PBEsol+DMFT run on LiMnSb (P4/nmm) (remark: not the ground state) finished: largest lasting moment of a d shell in the paramagnet = 3.795 μB, largest instantaneous moment of a d shell = 3.899 μB
rev-vdW-DF2 run on LiCdI3 (C2/m), -1.6% uniaxial strain parallel to [100] finished: volume = 36.8 Å³ per atom
MACE-MPA-0 (machine-learned potential) run on Y2ZnPtO6 (C2/m) finished: energy of formation = -2.30 eV per atom
SevenNet-l3i5 (machine-learned potential) run on BaZnSn3 (I4mm) finished: volume = 29.9 Å³ per atom